r²SCAN+rVV10 run on lone cesium atom on a free-standing one-layer 1H-MoS2 membrane with a small pore of two neighbouring missing S columns, at the transition state for passing through finished: vertical distance from the sheet midplane = 0.00 Å, electrons lost by Cs according to Bader charge analysis = 0.66 e, Hirshfeld spin moment of Cs = 0.01 Bohr magnetons, total magnetic moment = 1 Bohr magnetons, closest Cs–Mo distance = 2.69 Å, closest Cs–S distance = 3.21 Å